At the PET-OMat-S (machine-learned potential) level, monoclinic tantalum niobium carbide (Ta2Nb5C7) (C2/m, no. 12) (ordering with C2/m symmetry, 48% of pairs unlike) shows a ΔH_f of -0.56 eV atom⁻¹.
According to MACE-MPA-0 (machine-learned potential), LaNbO4 (Pmc21) has a ΔH_f of -3.18 eV atom⁻¹.
At the MACE-MPA-0 (machine-learned potential) level, Na2Ag8Te3Se3 (Pmm2) shows a ΔH_f of -0.25 eV atom⁻¹.
According to revTPSS, tetragonal lead zirconium hafnium oxide (Pb2ZrHfO6) (P4mm, no. 99) (remark: doubtful: it includes the strain energy of another functional's geometry) has a ΔH_f of -2.56 eV atom⁻¹.
At the r2SCAN+rVV10 level, hexagonal iridium arsenide (IrAs) (P6_3/mmc, no. 194) (remark: doubtful: it includes the strain energy of another functional's geometry) shows a ΔH_f of -0.16 eV atom⁻¹.
According to DFT (PBE), monoclinic magnesium beryllium zinc sulfide (Mg3Be3Zn2S8) (C2/m, no. 12) has a ΔH_f of -0.84 eV atom⁻¹.
At the MACE-MPA-0+D3(BJ) (machine-learned potential) level, Mo2S3Se (P-6m2) shows a ΔH_f of -0.91 eV atom⁻¹.
According to PET-MAD-S 1.6 (machine-learned potential), monoclinic TaTiMo2 intermetallic (P2/m, no. 10) has a ΔH_f of -0.10 eV atom⁻¹.
At the DFT (r2SCAN) level, monoclinic cobalt palladium silicide (CoPdSi2) (P2_1, no. 4) shows a ΔH_f of -0.32 eV atom⁻¹.
At the DFT (PBE) level, orthorhombic Ge1 Hf1 Te4 (Cmc2_1, no. 36) shows a ΔH_f of -0.46 eV atom⁻¹.
At the rev-vdW-DF2 level, hexagonal As1 F1 W1 (P-6m2, no. 187) shows a ΔH_f of -0.39 eV atom⁻¹.
According to PET-MAD-S 1.6+D3(BJ) (machine-learned potential), trigonal indium gallium sulfide (InGa3S4) (P3m1, no. 156) has a ΔH_f of -0.80 eV atom⁻¹.
At the DFT (PBE) level, tetragonal tin bismuth selenide (SnBi2Se4) (I-4m2, no. 119) shows a ΔH_f of -0.28 eV atom⁻¹.
At the DFT (PBEsol) level, monoclinic Al5 As3 P1 Sb1 (Cm, no. 8) shows a ΔH_f of -0.38 eV atom⁻¹.
At the MACE-MPA-0 (machine-learned potential) level, monoclinic S4 Se1 Zn5 (Cm, no. 8) shows a ΔH_f of -0.79 eV atom⁻¹.
According to DFT (PBEsol), monoclinic yttrium scandium aluminum nitride (YSc4AlN6) (Cm, no. 8) has a ΔH_f of -1.81 eV atom⁻¹.
At the MACE-MPA-0 (machine-learned potential) level, LaPdGa2 (Cmmm) shows a ΔH_f of -0.77 eV atom⁻¹.
According to DFT (LDA), tetragonal lead tin oxide (PbSnO3) (P4mm, no. 99) has a ΔH_f of -1.70 eV atom⁻¹.
At the SCAN level, Sc5N4P (C2/m) (remark: doubtful: it includes the strain energy of another functional's geometry) shows a ΔH_f of -1.96 eV atom⁻¹.
At the TPSS level, LiAg2Al (Pm-3m) (remark: doubtful: it includes the strain energy of another functional's geometry) shows a ΔH_f of -0.16 eV atom⁻¹.
At the DFT (LDA) level, monoclinic nickel tin antimonide (Ni3Sn2Sb2) (C2/m, no. 12) (remark: doubtful: it includes the strain energy of another functional's geometry) shows a ΔH_f of -0.24 eV atom⁻¹.
At the LAK level, hexagonal AgCu3InBi intermetallic (P-6m2, no. 187) (remark: doubtful: it includes the strain energy of another functional's geometry) shows a ΔH_f of 0.36 eV atom⁻¹.
According to PBE+D3(BJ), monoclinic Cs1 H2 O4 Sb1 (P2_1, no. 4) has a ΔH_f of -1.18 eV atom⁻¹.
According to PET-OMAD-S (machine-learned potential), hexagonal MgZn intermetallic (P-6m2, no. 187) has a ΔH_f of 0.01 eV atom⁻¹. Experimentally, MgZn (phase not stated) has a formation enthalpy of -17.6 kJ/mol, or -0.0912 eV/atom.